Simulation summary

the aqueous equilibrium [NbO(OH)3(H2O)2] + NH3 ⇌ [NbO(NH3)(OH)3(H2O)] + H2O
functional: DLPNO-CCSD(T)/CBS//B3LYP-D4 plus ωB97M-V/SMD solvation with no outer waters
remark: not checked against measurements, and ωB97M-V/SMD's mean absolute error on binding constants is 8.1 log units
log10 of the equilibrium constant at 25 °C: 3.3

ligand substitution in aqueous medium ([Zr(OH)4(H2O)2] + H⁺ + NCS⁻ ⇄ [Zr(NCS)(OH)3(H2O)2] + H2O), ligand, in any protonation state: thiocyanate
functional: PBE0-D3(BJ)/SMD//B3LYP-D4 with 12 explicit outer waters
remark: not checked against measurements, and ωB97M-V/SMD's mean absolute error on binding constants is 1.8 log units
log10 of the equilibrium constant at 25 °C: 4.7

the aqueous equilibrium [Zr(OH)2(H2O)6]²⁺ + C6H8O7 ⇌ [Zr(C6H6O7)(H2O)5]²⁺ + 3 H2O, ligand, in any protonation state: citrate
functional: PBE0-D3(BJ)/SMD//B3LYP-D4 with no outer waters
remark: not checked against measurements, and ωB97M-V/SMD's mean absolute error on binding constants is 8.1 log units
log10 of the equilibrium constant at 25 °C: 12.3

[PtCl3(OH)(H2O)2](aq) + H⁺(aq) + Cl⁻(aq) = [PtCl4(H2O)2](aq) + H2O
functional: DLPNO-CCSD(T)/CBS//B3LYP-D4 plus ωB97M-V/SMD solvation with no outer waters and a literature proton hydration energy
remark: not checked against measurements, and ωB97M-V/SMD's mean absolute error on binding constants is 8.1 log units
log10 of the equilibrium constant at 25 °C: 13.2

substitution step from [MoO2(OH)2(H2O)] + C7H6O3 to [MoO2(C7H5O3)(OH)(H2O)] + H2O in water, ligand, in any protonation state: salicylate
functional: r2SCAN-D4/SMD//B3LYP-D4 with 12 explicit outer waters
remark: not checked against measurements, and ωB97M-V/SMD's mean absolute error on binding constants is 1.8 log units
log10 of the equilibrium constant at 25 °C: 6.0

substitution step from [Ti(OH)4(H2O)2] + CH2O2 to [TiO(CHO2)(OH)(H2O)3] + H2O in water, ligand, in any protonation state: formate
functional: DLPNO-CCSD(T)/CBS//B3LYP-D4 plus ωB97M-V/SMD solvation with no outer waters
remark: not checked against measurements, and ωB97M-V/SMD's mean absolute error on binding constants is 8.1 log units
log10 of the equilibrium constant at 25 °C: 9.8

substitution step from [Sb(OH)3] + C6H6O2 to [Sb(C6H4O2)(OH)(H2O)] + H2O in water, ligand, in any protonation state: catecholate
functional: ωB97M-V/SMD//B3LYP-D4 with 12 explicit outer waters plus a DLPNO-CCSD(T) correction found without them
remark: not checked against measurements, and ωB97M-V/SMD's mean absolute error on binding constants is 1.8 log units
log10 of the equilibrium constant at 25 °C: 2.8

aqueous-phase addition reaction [MoO2F4]²⁻ + HF → [MoOF5(OH)]²⁻
functional: r2SCAN-D4/SMD//B3LYP-D4 with 12 explicit outer waters
remark: not checked against measurements, and ωB97M-V/SMD's mean absolute error on binding constants is 1.8 log units
log10 of the equilibrium constant at 25 °C: -14.8